At the HSE level, Al8P7As (space group Cm) shows a calculated band-gap energy of 2.19 eV.
According to B3LYP, CdGa$_2$S$_4$ (space group Fd-3m) (cell parameters taken from CdAl$_2$S$_4$) has a calculated band-gap energy of 2.93 eV. Experimentally, unstrained CdGa2S4 (defect chalcopyrite, I-4) has a band gap of 3.44 eV (298 K).
According to GGA-PBEsol, NaSr3BiO6 (space group R-3c) has a calculated band-gap energy of 1.71 eV.
According to B3LYP, Ta2O5 (space group Pbam) has a calculated band-gap energy of 4.77 eV. Experimentally, Ta2O5 (phase not stated) has a band gap of 4.1 eV (approximate value).